{"formula": "orthorhombic NaO2Cl", "sg": "Cmcm, #63", "xc": "GGA-PBEsol", "K0 [GPa]": 20}
{"formula": "MoAu5", "sg": "Cmmm", "xc": "SevenNet-0 (machine-learned potential)", "remark": "not the ground state", "K0 [GPa]": 139}
{"formula": "Ti6PtAl", "sg": "Pm-3", "xc": "GGA-PBEsol", "K0 [GPa]": 141}
{"formula": "hexagonal Ba3SrGa4Si4", "sg": "P-6m2, #187", "xc": "HSE", "K0 [GPa]": 54}
{"formula": "orthorhombic MgCdHgS3", "sg": "Imm2, #44", "xc": "PET-MAD-S 1.6 (machine-learned potential)", "K0 [GPa]": 58}
{"formula": "orthorhombic Mg4CdSSe4", "sg": "Imm2, #44", "xc": "GGA-PBEsol", "K0 [GPa]": 51}
{"formula": "orthorhombic HgCdZn2Se4", "sg": "Pmm2, #25", "xc": "PET-OMat-S (machine-learned potential)", "K0 [GPa]": 49}
{"formula": "Hf2Au3Li", "sg": "P4mm", "xc": "GGA-PBEsol", "K0 [GPa]": 135}
{"formula": "PdCu", "sg": "R-3m", "xc": "r²SCAN", "K0 [GPa]": 173}
{"formula": "rhombohedral CeNiO3", "sg": "R-3c, #167", "xc": "r²SCAN", "remark": "doubtful", "K0 [GPa]": 160}
{"formula": "monoclinic Zn2Cd3S3Te2", "sg": "C2, #5", "xc": "GGA-PBEsol", "K0 [GPa]": 56}
{"formula": "tetragonal GaAl2P2As", "sg": "I-4m2, #119", "xc": "PET-MAD-S 1.6 (machine-learned potential)", "K0 [GPa]": 74}
{"formula": "monoclinic Cd2HgZnTeSe2S", "sg": "Pm, #6", "xc": "Stillinger-Weber (force field)", "K0 [GPa]": 57}
{"formula": "trigonal Sn3Ge2Si", "sg": "P3m1, #156", "xc": "PET-OMat-S (machine-learned potential)", "K0 [GPa]": 47}
{"formula": "monoclinic PdSe5", "sg": "P2/m, #10", "xc": "PET-OMAD-S (machine-learned potential)", "K0 [GPa]": 45}
{"formula": "rhombohedral LaLiSTe", "sg": "R-3m, #166", "xc": "PET-OMat-S (machine-learned potential)", "K0 [GPa]": 40}